Computed values

Calculations on wurtzite ZnO with Hf on 2.08% of the cation sites and compensating vacancies on 2.08% of the cation sites (stress-free, one quasi-random Zn46HfO48 cell) with GGA-PBEsol (remark: not checked against measurements; the gap is narrow, which makes responses unsure) yield a c-axis longitudinal acoustic velocity with piezoelectric stiffening of 5.97 km s⁻¹.

With r²SCAN, we obtain for Zn/Nb co-substituted wurtzite GaN with cation-site fractions of 16.7% Zn and 8.33% Nb (stress-free, Ga₃₆Zn₈Nb₄N₄₈ SQS supercell, one configuration) (remark: not checked against measurements) a c-axis longitudinal acoustic velocity with piezoelectric stiffening of 7.55 km s⁻¹.

With r²SCAN, we obtain for wurtzite AlN alloyed with Gd at 25% of the cation sites (stress-free, Al₃₆Gd₁₂N₄₈ SQS supercell, one configuration) a c-axis longitudinal acoustic velocity with piezoelectric stiffening of 7.66 km s⁻¹.

With DFT-LDA, we obtain for wurtzite Ga0.75Sc0.25N with La on 4.17% of the cation sites (stress-free, one quasi-random Ga34Sc12La2N48 cell) (remark: not checked against measurements) a c-axis longitudinal acoustic velocity with piezoelectric stiffening of 6.98 km s⁻¹.

Calculations on wurtzite AlN alloyed with Y at 16.7% of the cation sites ((0001) film, in-plane biaxial strain 0%, a single quasi-random Al₄₀Y₈N₄₈ configuration) with DFT-LDA (remark: not checked against measurements) yield a c-axis longitudinal acoustic velocity with piezoelectric stiffening of 9.10 km s⁻¹.

With DFT-LDA, we obtain for wurtzite Al₀.₆₇Sc₀.₃₃N alloyed with B at 8.33% of the cation sites (stress-free, Al₂₈Sc₁₆B₄N₄₈ SQS supercell, one configuration) a c-axis longitudinal acoustic velocity with piezoelectric stiffening of 7.92 km s⁻¹.

With DFT-LDA, we obtain for w-Al₀.₇₅Sc₀.₂₅N:(Ca,O) with Ca substituting 4.17% of cations and O substituting 4.17% of anions (stress-free, Al₃₄Sc₁₂Ca₂N₄₆O₂ SQS supercell, one configuration) a c-axis longitudinal acoustic velocity with piezoelectric stiffening of 8.87 km s⁻¹.

Calculations on wurtzite AlN alloyed with Lu at 16.7% of the cation sites ((0001) film, in-plane biaxial strain 0%, a single quasi-random Al₄₀Lu₈N₄₈ configuration) with r²SCAN (remark: not checked against measurements) yield a c-axis longitudinal acoustic velocity with piezoelectric stiffening of 8.20 km s⁻¹.

Calculations on wurtzite Al0.75Sc0.25N with In on 12.5% of the cation sites (stress-free, one quasi-random Al30Sc12In6N48 cell) with GGA-PBEsol yield a c-axis longitudinal acoustic velocity with piezoelectric stiffening of 8.17 km s⁻¹.

With DFT-LDA, we obtain for wurtzite GaN alloyed with Lu at 4.17% of the cation sites (stress-free, Ga₄₆Lu₂N₄₈ SQS supercell, one configuration) (remark: not checked against measurements) a c-axis longitudinal acoustic velocity with piezoelectric stiffening of 7.70 km s⁻¹.

With GGA-PBEsol, we obtain for Ca/Si co-substituted wurtzite GaN with cation-site fractions of 25% Ca and 25% Si (stress-free, Ga₂₄Ca₁₂Si₁₂N₄₈ SQS supercell, one configuration) (remark: not checked against measurements) a c-axis longitudinal acoustic velocity with piezoelectric stiffening of 7.52 km s⁻¹.

With r²SCAN, we obtain for (C, O)-codoped wurtzite AlN (2.08% and 2.08% of anion sites, respectively) (variable-cell relaxation to zero stress, Al₄₈CN₄₆O supercell) a c-axis longitudinal acoustic velocity with piezoelectric stiffening of 10.82 km s⁻¹.

With r²SCAN, we obtain for Zn/Si co-substituted wurtzite AlN with cation-site fractions of 16.7% Zn and 16.7% Si ((0001) film, in-plane biaxial strain +2%, a single quasi-random Al₃₂Zn₈Si₈N₄₈ configuration) (remark: not checked against measurements) a c-axis longitudinal acoustic velocity with piezoelectric stiffening of 9.91 km s⁻¹.

Calculations on wurtzite Ga0.75Sc0.25N with In on 2.08% of the cation sites (stress-free, one quasi-random Ga35Sc12InN48 cell) with r²SCAN (remark: not checked against measurements) yield a c-axis longitudinal acoustic velocity with piezoelectric stiffening of 7.30 km s⁻¹.

With r²SCAN, we obtain for wurtzite Al₀.₇₅Sc₀.₂₅N alloyed with In at 2.08% of the cation sites (stress-free, Al₃₅Sc₁₂InN₄₈ SQS supercell, one configuration) a c-axis longitudinal acoustic velocity with piezoelectric stiffening of 9.25 km s⁻¹.

With HSE, we obtain for Be/Hf co-substituted wurtzite AlN with cation-site fractions of 8.33% Be and 8.33% Hf (stress-free, Al₄₀Be₄Hf₄N₄₈ SQS supercell, one configuration) a c-axis longitudinal acoustic velocity with piezoelectric stiffening of 8.87 km s⁻¹.

With r²SCAN, we obtain for wurtzite AlN with Mg on 8.33% of the cation sites and Zr on 8.33% of the cation sites ((0001) film at +3% biaxial strain, one quasi-random Al40Mg4Zr4N48 cell) (remark: not checked against measurements) a c-axis longitudinal acoustic velocity with piezoelectric stiffening of 9.17 km s⁻¹.

With r²SCAN, we obtain for wurtzite Al₀.₇₅Sc₀.₂₅N alloyed with Y at 8.33% of the cation sites ((0001) film, in-plane biaxial strain 0%, a single quasi-random Al₃₂Sc₁₂Y₄N₄₈ configuration) (remark: not checked against measurements) a c-axis longitudinal acoustic velocity with piezoelectric stiffening of 8.71 km s⁻¹.

With r²SCAN, we obtain for wurtzite GaN alloyed with B at 16.7% of the cation sites ((0001) film, in-plane biaxial strain -3%, a single quasi-random Ga₄₀B₈N₄₈ configuration) (remark: not checked against measurements) a c-axis longitudinal acoustic velocity with piezoelectric stiffening of 8.61 km s⁻¹.

With r²SCAN, we obtain for Ca/Zr co-substituted wurtzite AlN with cation-site fractions of 8.33% Ca and 8.33% Zr ((0001) film, in-plane biaxial strain +3%, a single quasi-random Al₄₀Ca₄Zr₄N₄₈ configuration) (remark: not checked against measurements) a c-axis longitudinal acoustic velocity with piezoelectric stiffening of 9.03 km s⁻¹.

Calculations on wurtzite AlN alloyed with Sc at 16.7% of the cation sites ((0001) film, in-plane biaxial strain +3%, a single quasi-random Al₄₀Sc₈N₄₈ configuration) with r2SCAN+rVV10 (remark: not checked against measurements) yield a c-axis longitudinal acoustic velocity with piezoelectric stiffening of 9.28 km s⁻¹.

Calculations on Zn/Hf co-substituted wurtzite AlN with cation-site fractions of 12.5% Zn and 12.5% Hf (stress-free, Al₃₆Zn₆Hf₆N₄₈ SQS supercell, one configuration) with r²SCAN yield a c-axis longitudinal acoustic velocity with piezoelectric stiffening of 8.04 km s⁻¹.

Calculations on wurtzite ZnO with Ca on 41.7% of the cation sites (stress-free, one quasi-random Zn28Ca20O48 cell) with DFT-LDA (remark: not checked against measurements) yield a c-axis longitudinal acoustic velocity with piezoelectric stiffening of 5.74 km s⁻¹.

Calculations on wurtzite AlN with Ca on 8.33% of the cation sites and Ti on 8.33% of the cation sites ((0001) film at -3% biaxial strain, one quasi-random Al40Ca4Ti4N48 cell) with GGA-PBEsol (remark: not checked against measurements) yield a c-axis longitudinal acoustic velocity with piezoelectric stiffening of 10.23 km s⁻¹.

Calculations on wurtzite AlN with Zn on 8.33% of the cation sites and Zr on 8.33% of the cation sites ((0001) film at +3% biaxial strain, one quasi-random Al40Zn4Zr4N48 cell) with r²SCAN (remark: not checked against measurements) yield a c-axis longitudinal acoustic velocity with piezoelectric stiffening of 9.00 km s⁻¹.

Calculations on B4 Al₀.₇₅Sc₀.₂₅N with 2.08% P occupancy of the anion site (stress-free, Al₃₆Sc₁₂PN₄₇ SQS supercell, one configuration) with r²SCAN yield a c-axis longitudinal acoustic velocity with piezoelectric stiffening of 9.37 km s⁻¹.

Calculations on wurtzite AlN with Sc on 4.17% of the cation sites (stress-free, one quasi-random Al46Sc2N48 cell) with HSE yield a c-axis longitudinal acoustic velocity with piezoelectric stiffening of 10.83 km s⁻¹.

Calculations on Sr/Ti co-substituted wurtzite GaN with cation-site fractions of 12.5% Sr and 12.5% Ti (stress-free, Ga₃₆Sr₆Ti₆N₄₈ SQS supercell, one configuration) with GGA-PBEsol (remark: not checked against measurements) yield a c-axis longitudinal acoustic velocity with piezoelectric stiffening of 6.93 km s⁻¹.

With r²SCAN, we obtain for wurtzite BeO alloyed with Zn at 50% of the cation sites (stress-free, Be₂₄Zn₂₄O₄₈ SQS supercell, one configuration) (remark: not checked against measurements) a c-axis longitudinal acoustic velocity with piezoelectric stiffening of 8.01 km s⁻¹.

With r²SCAN, we obtain for B/La co-substituted wurtzite AlN with cation-site fractions of 4.17% B and 4.17% La (stress-free, Al₄₄B₂La₂N₄₈ SQS supercell, one configuration) a c-axis longitudinal acoustic velocity with piezoelectric stiffening of 10.50 km s⁻¹.

With r2SCAN+rVV10, we obtain for wurtzite ZnO alloyed with Mg at 66.7% of the cation sites ((0001) film, in-plane biaxial strain -3%, a single quasi-random Mg₃₂Zn₁₆O₄₈ configuration) (remark: not checked against measurements) a c-axis longitudinal acoustic velocity with piezoelectric stiffening of 8.17 km s⁻¹.

With r2SCAN+rVV10, we obtain for wurtzite Al₀.₆₇Sc₀.₃₃N alloyed with La at 16.7% of the cation sites ((0001) film, in-plane biaxial strain +2%, a single quasi-random Al₂₄Sc₁₆La₈N₄₈ configuration) (remark: not checked against measurements) a c-axis longitudinal acoustic velocity with piezoelectric stiffening of 7.26 km s⁻¹.